Computed values

We ran r2SCAN+rVV10 on Ta$_{3}$O$_{4}$F$_{7}$ (C2/m) and found that its V/N is 13.7 Å^3/atom.